Q: What does RPBE//rev-vdW-DF2 give for the reaction CH2CHCHCH2* → CH2CHCHCH* + H* on N/Ti-terminated TiN(100) (remark: not checked against measurements)?
A: The reaction energy with each species adsorbed separately is 1.33 eV.

Q: What does rev-vdW-DF2 give for the reaction W((CH3)3CN)2(N(CH3)2)2* → W((CH3)3CN)2(CH3NCH2)(N(CH3)2)* + H* on W(110) (remark: this method puts whole depositions too far uphill)?
A: The reaction energy with each species adsorbed separately is -1.07 eV.